Compound  Space group  Case  Theory  Remark  Result
decomposition of surface-bound CFC(O)O to surface-bound CC(O)O and fluorine adatom on Ru(0001)  -  -  harmonic transition-state theory on optB88-vdW//rev-vdW-DF2  the same calculation in rev-vdW-DF2 missed its lab check on barriers  log₁₀ of the forward rate constant kf (s⁻¹) at 200 °C 10.1; log₁₀ of the forward rate constant kf (s⁻¹) at 300 °C 10.7; log₁₀ of the forward rate constant kf (s⁻¹) at 400 °C 11.0; log10 kb (s⁻¹ per site, unit coverages) at 300 °C 1.6
N2O on H-terminated Si0.5Ge0.5(100)-(2×1), with one H per dimer atom  -  not dissociated, surface concentration 0.82E14 cm-2  r2SCAN+rVV10  one random arrangement of the alloy; at best metastable, as a reacted form is lower in r2SCAN+rVV10  surface deformation energy 0.00 eV; energy cost of distorting the adsorbate from its free geometry to its adsorbed geometry 0.00 eV; ΔE_int of the deformed adsorbate and slab -0.19 eV; change in nonlocal dispersion energy on adsorption -0.12 eV; ΔZPE_ads 0.01 eV; maximum adsorbate vibrational wavenumber (harmonic approximation) 2337 1/cm
diffusion of carbon in bulk rhodium  -  -  DFT (r2SCAN)  this method missed its lab check  energy penalty for substitutional occupancy by C relative to its most stable state there 1.31 eV; relative energy of interstitial C, referenced to the most stable C state there 0.00 eV
polar dissociation of an isolated CHClBr2 molecule to CHClBr⁺ and Br⁻ by electron impact  -  -  B2GP-PLYP-D3(BJ)//ωB97X-D3(BJ)  not checked against measurements  thermochemical onset at 0 K 7.36 eV
a-SiO2 (4.1 OH/nm²)  -  reaction O-H* + Ru(tmm)(CO)3 → O-Ru(CO)3(tmm·H)* (Ru(tmm)(CO)3 = tricarbonyl(trimethylenemethane)ruthenium) at a full inhibitor layer of (tert-butyl)(dimethylamino)dimethylsilane (bound by SiMe2(tBu)(NMe2) + H* → SiC6H15* + C2H7N; 2.1 per nm²), 1.45 nm² of surface per supercell  optB88-vdW//r2SCAN+rVV10  not checked against measurements; from a constrained structure, not a true saddle; one patch of a glass that a learned potential made; the slab has a lower form  transition-state energy relative to the separated reactants 0.85 eV; activation energy Ea referenced to the adsorbed state 1.75 eV; change in transition-state energy on inhibition, inhibited minus uninhibited, most favourable site on each surface 0.95 eV
CH3CH on Si-terminated CoSi2(111)  -  -  optB88-vdW//rev-vdW-DF2  the same calculation in rev-vdW-DF2 missed its lab check  ΔEf [CH4(g)/H2(g) reference] 1.38 eV
Si-substituted GaAs (F-43m, 3.12% Si occupancy on the Ga site, 6.9×10²⁰ cm⁻³)  -  neutral dopants in a periodic supercell, undoped r2SCAN lattice parameters, without SOC  TASK on r2SCAN geometries  not checked against measurements  number of delocalised electrons contributed per dopant 1
a-Al2O3/a-InGaZn4O7 interface with a nearby oxygen vacancy  -  5.2 Å into the amorphous Al2O3 from interface 1, total charge +2, reaction: H in the O vacancy + H on a nearby anion → the vacancy + H2  HISS  one path at one site in one model; an end point may not be fully relaxed; may include a change elsewhere in the stack; the path dips below its end; the reactants have a lower arrangement; the products have a lower arrangement; not checked against measurements  energy change of the reaction (products minus reactants) -0.29 eV
hydroxylated α-Al2O3(0001), with 15.3 bridging OH per nm²  -  reaction OH* + aniline → NHPh* + H2O (surface group's replacement), 1.37 nm² cell  r2SCAN+rVV10  not checked against measurements; a higher saddle may lie on the way; a lower path may exist; the product isn't quite the equation's  Ea (relative to the adsorbed state) 2.91 eV; transition-state energy relative to the separated reactants 2.19 eV; Ea,rev (from adsorbed products) 0.81 eV; ΔE‡_overall, largest rise from any state to a subsequent one, desorption step included 3.44 eV
CaF2  Fm-3m  H-for-F substitution (HF)  hybrid DFT (HSE06)  -  q_max (stable charge states) 2 e
dissociative attachment process e + CHFI → F⁻ + CHI in the gas phase  -  -  PBE0-D3(BJ)//ωB97X-D3(BJ)  not checked against measurements; a ground state's spin is unsure  thermochemical onset at 0 K 1.80 eV
gas-phase reaction Cu(NEtMe) → Cu(NHMe) + C2H4  -  -  PBE0-D3(BJ)  -  magnitude of the imaginary frequency at the transition state 1898 1/cm; internuclear distance of the partially broken C-H bond in the activated complex 1.539 Å; internuclear distance of the partially broken N-C bond in the activated complex 1.529 Å; TS N-H bond distance (bond being made) 1.227 Å
clean Si(001)-2×1  -  band of the rock of SiH3 bonded to Ge (2 modes per cell) at the reacting site after the step SiH4(g) → SiH3* + H* (at neighbouring atoms of two dimers in one row (bare Si and bare Ge)), 2.4 nm² cell  r2SCAN+rVV10  the product may have lower forms  intensity-weighted centroid of the harmonic frequencies 509 1/cm; harmonic wavenumber ν̃ of the deuterated analogue (D instead of H) 380 1/cm
hydrogen interstitial close to the amorphous HfO2/amorphous In3GaZn2O8 interface  -  distance to interface 2 = 3.6 Å, in a-In3GaZn2O8, CN(O) = 1 at q = +1, CN(Ga) = 1 and CN(In) = 1 at q = -1  DFT (r2SCAN)  one site in one model; shallow levels aren't counted  most stable charge state over the full EF range of the a-In3GaZn2O8 bandgap 1 e
surface reaction CH3OH_ads → CH2OH_ads + H_ads on Mo(110) with 7.1 × 10¹⁴ cm⁻² of preadsorbed F  -  slab area 1.12 × 10⁻¹⁴ cm² per cell  optB88-vdW//rev-vdW-DF2  the same calculation in rev-vdW-DF2 missed its lab check on clean surfaces' barriers; the barrier may be too high, as the path starts above the reactants' lowest state; the layer rearranges into a higher form than its reference, and a lower one may exist  activation barrier relative to the adsorbed reactant 1.13 eV; difference in gas-referenced transition-state energy between the covered and clean surfaces (covered − clean) 0.25 eV
CHNH2 adsorbed on N/Ti-terminated TiN(100)  -  -  r2SCAN+rVV10//rev-vdW-DF2  the same calculation in rev-vdW-DF2 missed its lab check  formation energy (gas-phase references: CH4, NH3, H2) 1.94 eV
LiNbO3  R3c  LiNbO3-type crystal, [10-1-1] tensile test, cell otherwise free to relax  RPBE  the same calculation in r2SCAN missed its lab check  ideal tensile strength σ_ideal at the first Cauchy stress maximum 3.00 GPa
aqueous-phase Si–Ge bond scission in the SiGe cluster model SiH2(GeH3)-GeH3 by HF in the presence of acetic acid  -  associative mechanism, 3 additional explicit waters, preformed etchant complex at 1 mol/L  PBE0-D3(BJ)/SMD//B3LYP-D4  this method missed its lab check; the change with temperature is unreliable; ωB97M-V's barriers for Ge and SiGe are far above those from measured etch rates  common logarithm of the transition-state theory (TST) rate per bond per second with 1 molar pre-associated etchant at 80 °C -3.2
surface step Cu(C2H5)* + H* → Cu* + C2H6* on a Cu(111) surface  -  -  RPBE//rev-vdW-DF2  this method puts whole depositions too far uphill  ΔEr (each adsorbed species calculated separately) -0.69 eV
HfF4(100)  -  reaction Hf(C2H5)4* → Hf vacancy + Hf(C2H5)4(g) at a top Hf atom (originally bonded to 6 F), periodic surface cell, 1.52 nm² in area  ωB97M-V//r2SCAN+rVV10  not checked against measurements  etch product desorption energy 1.26 eV
anatase TiO2 co-doped with 1 La and 1 V on Ti sites per 8 formula units  -  lowest in energy of the configurations sampled, Cm structure relaxed to zero stress, undistorted anatase axes a ≤ b  DFT (LDA)  not checked against measurements; functionals give different space groups  cell parameter a 3.685 Å; lattice parameter b 3.783 Å; lattice parameter c 10.413 Å; V per formula unit 36.29 Å^3; max. cell-angle deviation from 90° 0.2 degrees
Si dangling bond (backed by two Si and one O) near the interface of SiO2 on Si(001) (model 3)  -  0.7 Å into the Si from interface 2, total charge 0, reaction: Si-H → H in one of that atom's back bonds  r2SCAN + transition-state theory with a kT/h prefactor  one path at one site in one model; the same calculation in HSE06 missed its lab check  log10 of the zero-point-energy-corrected forward reaction frequency in Hz (s⁻¹) at 125 °C -10.2; log10 of the zero-point-energy-corrected forward reaction frequency in Hz (s⁻¹) at 400 °C -0.5
interstitial H in amorphous Ga-Zn oxide (Ga:Zn = 1:5)  -  150-atom sample no. 3  DD-PBE0 + transition-state theory with r2SCAN prefactors  a learned potential made the glass; the activation energy is too high, to judge by measurements  log₁₀(D / cm² s⁻¹) in charge state +1 at 100 °C -15.1; log₁₀(D / cm² s⁻¹) in charge state +1 at 200 °C -12.1; log₁₀(D / cm² s⁻¹) in charge state +1 at 300 °C -10.3; log₁₀(D / cm² s⁻¹) in charge state +1 at 400 °C -9.0
first transition state in the aqueous cleavage of the Ge-H bond of Ge(SiH3)2(OH)-H (a cluster model of SiGe) by HF  -  3 further explicit waters, etchant at 1 mol/L, associative path; at this point: Ge-F forms and 4 H transfers  ωB97M-V/SMD//B3LYP-D4  -  Wiberg bond index (WBI) for the Ge-H bond to the departing group 0.94; intrinsic atomic orbital (IAO) charge on the Ge center 0.50 e; partial charge on the leaving hydrogen from intrinsic atomic orbital analysis -0.09 e; forming-bond Ge–F Wiberg index 0.21